the second variant of the (11-24) grain boundary in ruthenium with sulfur occupying interstice 2 was studied in PET-MAD (a learned potential), where its segregation energy per defect equals -1.57 eV and its excess volume equals 0.576 Å.
the Σ5(310) grain boundary of Mo doped interstitially with O at site 1 was studied in DFT-r2SCAN, where its segregation energy per defect equals -1.89 eV, its boundary energy equals -0.0928 J/m², its excess volume equals 0.450 Å and its specific resistance equals 1.307 fΩ m².
Within PET-MAD (a learned potential), a Σ19(331) grain boundary in Rh with F for its roomy atom and F for its tight atom is found to have a segregation energy per defect of -2.12 eV, a boundary energy of -3.10 J/m² and an excess volume of 1.64 Å.
a Σ17(410) grain boundary in Cu with its roomy atom taken out was studied in PET-MAD (a learned potential), where its segregation energy per defect equals 0.0959 eV and its excess volume equals 0.757 Å.
the Rh Σ5(310) grain boundary with substitutional Cl at both the loose and tight sites was studied in PET-MAD (a learned potential), where its segregation energy per defect equals -1.10 eV, its boundary energy equals -0.188 J/m² and its excess volume equals 1.96 Å.
Within DFT-r2SCAN, a Σ3(112) molybdenum grain boundary modeled in a 2-fold supercell with an interstitial carbon impurity at site 1 is found to have a segregation energy per defect of -1.56 eV, an excess volume of 0.327 Å and a specific resistance of 0.7852 fΩ m².
a Σ5(210) cobalt grain boundary with sulfur segregated to interstitial position 1 and the host atom at the compressed site removed was studied in PET-OMATPES (a learned potential), where its segregation energy per defect equals -2.00 eV, its boundary energy equals -0.972 J/m² and its excess volume equals 0.799 Å.
a Σ17(410) grain boundary in Cu with S in hole 1 and O for its tight atom was studied in PET-MAD (a learned potential), where its segregation energy per defect equals -1.02 eV and its excess volume equals 1.41 Å.
the Σ9(221) Ir GB interstitially co-doped with Si (position 1) and S (position 2) was studied in PET-MAD (a learned potential), where its segregation energy per defect equals -1.17 eV and its excess volume equals 1.32 Å.
Within PET-MAD (a learned potential), Cu Σ3(112) with substitutional S at the compressed GB site is found to have a segregation energy per defect of -0.00345 eV, a boundary energy of 0.652 J/m² and an excess volume of 1.18 Å.
Within PET-MAD (a learned potential), a (10-13) GB in ruthenium missing its loosely packed atom is found to have a segregation energy per defect of 0.342 eV and an excess volume of 0.670 Å.
Within PET-MAD (a learned potential), the Σ9(221) Rh GB interstitially co-doped with Cl (position 1) and P (position 2) is found to have a segregation energy per defect of -1.62 eV and an excess volume of 1.42 Å.
the Cu Σ5(210) grain boundary with substitutional O at both the loose and tight sites was studied in PET-MAD (a learned potential), where its segregation energy per defect equals -1.12 eV and its excess volume equals 1.57 Å.
Within PET-MAD (a learned potential), a Σ11(113) grain boundary in W with Cl in hole 1 and Cl in hole 2 and its tight atom taken out is found to have a segregation energy per defect of -3.09 eV, a boundary energy of -0.636 J/m² and an excess volume of 1.18 Å.
Within DFT-r2SCAN, a Σ5(310) grain boundary in Mo with S in hole 1 and S for its tight atom is found to have a segregation energy per defect of -2.14 eV, an excess volume of 1.78 Å and a specific resistance of 1.597 fΩ m².
the Ir Σ27(115) GB with P and H interstitials at sites 1 and 2 respectively was studied in PET-MAD (a learned potential), where its segregation energy per defect equals -1.32 eV, its boundary energy equals 0.385 J/m² and its excess volume equals 0.666 Å.